First-principles data

| Compound | System | Theory | Remark | In 1s binding energy shift without final-state effects, relative to the In average in the defect-free film [eV] | Initial-state In 1s core-level binding energy shift relative to the same atom in the defect-free structure [eV] |
|---|---|---|---|---|---|
| In-Ga-O in the amorphous phase (In:Ga at. ratio 1:1) | In atom (neighbours O at 2.08, 2.12, 2.16, 2.19 and 2.23 Å; nearest metal In at 3.23 Å; 3.54 Å from the defect) at an O vacancy (charge +2; the missing O was bonded to 3 In and 1 Ga; nearest metals In at 2.0 Å, In at 2.1 Å, Ga at 2.3 Å, In at 2.5 Å and Ga at 3.3 Å) | r²SCAN | not checked against measurements; a learned potential made the glass; without the cell's charged background, about 0.2 eV higher per unit of positive charge; with the core hole its sign may differ | 0.59 | 0.57 |